Calculated properties

CoZnCr4O8 (F-43m) was studied in PET-OMat-S (machine-learned potential), where its B_0 equals 171 GPa. Within WC, Ge4SiSn3 (Cm, monoclinic) is found to have a mean atomic volume of 27.3 Å³ per atom. Within rev-vdW-DF2, P2Te (P4/nmm, tetragonal) is found to have an E_form of 0.17 eV/atom. Within rSCAN, hexagonal O3W (P6/mmm, hexagonal) (remark: doubtful: it includes the strain energy of another functional's geometry) is found to have a ΔE (vs. P4/nmm phase) of 38.68 meV per atom.